Calculated properties

* underdense amorphous InGaZnO₄ of density 5.24 g/cm³, In atom (bonded to 4 O at 2.04 to 2.10 Å), quenched structure 8, no defects: LAK on r2SCAN geometries (remark: such values missed their lab check, which had only other elements; a learned potential made the glass) quadrupole coupling C_Q of ¹¹⁵In -201 MHz